According to PBE0-D3(BJ)/SMD//B3LYP-D4, F⁻ attack on Si(OH)₃-CH₂CH₂SiH₃ (a cluster representing SiC or SiCO) with Si–C cleavage in water (3 additional explicit water molecules, 1 M etchant, associative mechanism) (remark: this method missed its lab check) has a Gibbs energy of the reactant complex relative to the separated reactants (25 °C) of 9.2 kJ/mol, a Gibbs energy of the first transition state relative to the separated reactants (Si-F forms, 25 °C) of 58.8 kJ/mol, a Gibbs energy of the intermediate relative to the separated reactants (adduct, 25 °C) of 45.6 kJ/mol, a Gibbs energy of the second transition state relative to the separated reactants (Si-C breaks and H transfer, 25 °C) of 162.6 kJ/mol and a Gibbs energy of the product complex relative to the separated reactants (25 °C) of -58.3 kJ/mol.
According to ωB97M-V/SMD//B3LYP-D4, hydrolysis of the Si–O bond in the SiO₂ cluster model Si(OH)₂F-OSi(OH)₃ by H2O in aqueous solution (pure water, 3 explicit water molecules added, via the associative pathway) (remark: this method missed its lab check) has a Gibbs energy of the reactant complex relative to the separated reactants (25 °C) of 1.9 kJ/mol, a Gibbs energy of the first transition state relative to the separated reactants (Si-O forms, 25 °C) of 32.1 kJ/mol, a Gibbs energy of the first intermediate relative to the separated reactants (adduct, 25 °C) of 27.1 kJ/mol, a Gibbs energy of the second intermediate relative to the separated reactants (adduct, 25 °C) of 50.8 kJ/mol, a Gibbs energy of the third intermediate relative to the separated reactants (adduct, 25 °C) of 45.8 kJ/mol and a Gibbs energy of the fourth transition state relative to the separated reactants (Si-O breaks, 25 °C) of 49.3 kJ/mol.
According to PBE0-D3(BJ)/SMD//B3LYP-D4, the aqueous cleavage of the Ge-O bond of Ge(OH)3-OSiH3 (a cluster model of SiGe's oxide) by NH2OH (by its O) (3 additional explicit water molecules, 1 M etchant, associative mechanism) (remark: this method missed its lab check) has a Gibbs energy of the reactant complex relative to the separated reactants (25 °C) of 14.8 kJ/mol, a Gibbs energy of the first transition state relative to the separated reactants (Ge-O forms, 25 °C) of 37.8 kJ/mol, a Gibbs energy of the intermediate relative to the separated reactants (adduct, 25 °C) of 14.5 kJ/mol, a Gibbs energy of the second transition state relative to the separated reactants (Ge-O breaks and H transfer, 25 °C) of 58.5 kJ/mol and a Gibbs energy of the product complex relative to the separated reactants (25 °C) of 27.2 kJ/mol.
According to ωB97M-V/C-PCM//B3LYP-D4, the cleavage of the Si–Cl bond by water, assisted by HF, in the SiH₂(SiH₃)–Cl cluster model of halogen-etched silicon in aqueous solution (3 additional explicit water molecules, 1 M etchant, associative mechanism) (remark: this method missed its lab check) has a Gibbs energy of the reactant complex relative to the separated reactants (25 °C) of 29.0 kJ/mol, a Gibbs energy of the intermediate relative to the separated reactants (adduct, 25 °C) of 25.1 kJ/mol, a Gibbs energy of the second transition state relative to the separated reactants (Si-Cl breaks and H transfer, 25 °C) of 35.3 kJ/mol and a Gibbs energy of the product complex relative to the separated reactants (25 °C) of 19.2 kJ/mol.
At the ωB97M-V/SMD//B3LYP-D4 level, Si–O bond hydrolysis of the low-k SiCOH model cluster Si(CH₃)(OH)₂-OSi(OH)₃ in liquid water (pure water, 3 explicit water molecules added, via the associative pathway) (remark: this method missed its lab check) shows a Gibbs energy of the reactant complex relative to the separated reactants (25 °C) of 3.4 kJ/mol, a Gibbs energy of the intermediate relative to the separated reactants (adduct, 25 °C) of 101.6 kJ/mol and a Gibbs energy of the product complex relative to the separated reactants (25 °C) of 22.6 kJ/mol.
According to PBE0-D3(BJ)/SMD//B3LYP-D4, the aqueous cleavage of the Si-N bond of Si(NHSiH3)2F-NHSiH3 (a cluster model of silicon nitride) by HF with H3PO4 (3 further explicit waters, etchant at 1 mol/L, its parts already together, associative path) (remark: this method missed its lab check) has a Gibbs energy of the reactant complex relative to the separated reactants (25 °C) of 11.9 kJ/mol, a Gibbs energy of the first transition state relative to the separated reactants (Si-F forms and H transfer, 25 °C) of 42.1 kJ/mol, a Gibbs energy of the first intermediate relative to the separated reactants (adduct, 25 °C) of -9.0 kJ/mol, a Gibbs energy of the second transition state relative to the separated reactants (2 H transfers, 25 °C) of 4.7 kJ/mol, a Gibbs energy of the second intermediate relative to the separated reactants (adduct, 25 °C) of -0.3 kJ/mol and a Gibbs energy of the third transition state relative to the separated reactants (Si-O forms, 25 °C) of 17.6 kJ/mol.
At the ωB97M-V/C-PCM//B3LYP-D4 level, the SiF₃-NHSiH₃ + N(CH₃)₄⁺/OH⁻ reaction in water (Si–N cleavage, silicon nitride cluster model) (3 extra explicit H2O, [preassociated etchant] = 1 M, associative mechanism) (remark: this method missed its lab check) shows a Gibbs energy of the reactant complex relative to the separated reactants (25 °C) of -4.1 kJ/mol, a Gibbs energy of the first transition state relative to the separated reactants (Si-O forms and H transfer, 25 °C) of 13.0 kJ/mol, a Gibbs energy of the first intermediate relative to the separated reactants (adduct, 25 °C) of -91.6 kJ/mol, a Gibbs energy of the second transition state relative to the separated reactants (H transfer, 25 °C) of -25.7 kJ/mol, a Gibbs energy of the second intermediate relative to the separated reactants (adduct, 25 °C) of -34.1 kJ/mol and a Gibbs energy of the third intermediate relative to the separated reactants (adduct, 25 °C) of -45.7 kJ/mol.
According to ωB97M-V/SMD//B3LYP-D4, the reaction in water of the OH⁻ anion with the silicon nitride model compound Si(NH₂)₃-N(SiH₃)₂ to break the Si–N bond (3 additional explicit water molecules, 1 M etchant, associative mechanism) (remark: this method missed its lab check) has a Gibbs energy of the reactant complex relative to the separated reactants (25 °C) of 33.7 kJ/mol, a Gibbs energy of the first transition state relative to the separated reactants (Si-O forms, 25 °C) of 60.8 kJ/mol, a Gibbs energy of the intermediate relative to the separated reactants (adduct, 25 °C) of 38.6 kJ/mol, a Gibbs energy of the second transition state relative to the separated reactants (Si-N breaks, 25 °C) of 57.9 kJ/mol and a Gibbs energy of the product complex relative to the separated reactants (25 °C) of -19.9 kJ/mol.
At the LC-ωPBE-D3(BJ)/SMD//B3LYP-D4 level, the aqueous cleavage of the Si-N bond of Si(NHSiH3)3-NH2 (a cluster model of silicon nitride) by HO2⁻ (keeping its O-O bond) (3 additional explicit water molecules, 1 M etchant, associative mechanism) (remark: this method missed its lab check) shows a Gibbs energy of the reactant complex relative to the separated reactants (25 °C) of 8.4 kJ/mol, a Gibbs energy of the first transition state relative to the separated reactants (Si-O forms, 25 °C) of 52.1 kJ/mol, a Gibbs energy of the first intermediate relative to the separated reactants (adduct, 25 °C) of 33.1 kJ/mol, a Gibbs energy of the second transition state relative to the separated reactants (H transfer, 25 °C) of 48.4 kJ/mol, a Gibbs energy of the second intermediate relative to the separated reactants (adduct, 25 °C) of 13.5 kJ/mol and a Gibbs energy of the third transition state relative to the separated reactants (Si-O forms, 25 °C) of 54.6 kJ/mol.
At the ωB97M-V/C-PCM//B3LYP-D4 level, aq. HO₂⁻ oxidation of Si(SiH₃)₂F-SiH₃ (Si-Si bond, Si cluster model) (stepwise oxidative pathway, 1 M etchant, 3 added explicit waters) (remark: this method missed its lab check) shows a Gibbs energy of the reactant complex relative to the separated reactants (25 °C) of 19.1 kJ/mol, a Gibbs energy of the first intermediate relative to the separated reactants (adduct, 25 °C) of 11.0 kJ/mol, a Gibbs energy of the second transition state relative to the separated reactants (Si-O forms and Si-O breaks, 25 °C) of 12.7 kJ/mol, a Gibbs energy of the second intermediate relative to the separated reactants (with the bond whole, 25 °C) of -1.4 kJ/mol, a Gibbs energy of the third transition state relative to the separated reactants (Si-O forms and Si-O breaks, 25 °C) of 10.0 kJ/mol and a Gibbs energy of the third intermediate relative to the separated reactants (adduct, 25 °C) of -36.2 kJ/mol.
According to ωB97M-V/C-PCM//B3LYP-D4, the aqueous cleavage of the Si-N bond of Si(NH2)2F-NHSiH3 (a cluster model of silicon nitride) by water (helped by acetic acid) (3 further explicit waters, etchant at 1 mol/L, associative path) (remark: this method missed its lab check) has a Gibbs energy of the reactant complex relative to the separated reactants (25 °C) of 26.9 kJ/mol, a Gibbs energy of the first transition state relative to the separated reactants (Si-O forms, 25 °C) of 36.0 kJ/mol, a Gibbs energy of the first intermediate relative to the separated reactants (adduct, 25 °C) of 13.5 kJ/mol, a Gibbs energy of the second intermediate relative to the separated reactants (adduct, 25 °C) of -21.4 kJ/mol, a Gibbs energy of the third transition state relative to the separated reactants (H transfer, 25 °C) of 15.5 kJ/mol and a Gibbs energy of the third intermediate relative to the separated reactants (adduct, 25 °C) of -10.7 kJ/mol.
At the ωB97M-V/C-PCM//B3LYP-D4 level, the aqueous etch step in which H₃PO₄ breaks the Si-O bond of the Ga-silicate cluster Si(OH)₃-OGa(OH)₂(H₂O) (3 additional explicit water molecules, 1 M etchant, associative mechanism) (remark: this method missed its lab check; includes the metal's uptake of water; the metal may hold too few waters; forms with a further bridge, which can be much lower, were left out) shows a Gibbs energy of the reactant complex relative to the separated reactants (25 °C) of -23.8 kJ/mol, a Gibbs energy of the first transition state relative to the separated reactants (Si-O forms and 2 H transfers, 25 °C) of 49.4 kJ/mol, a Gibbs energy of the intermediate relative to the separated reactants (adduct, 25 °C) of 37.3 kJ/mol and a Gibbs energy of the product complex relative to the separated reactants (25 °C) of 0.9 kJ/mol.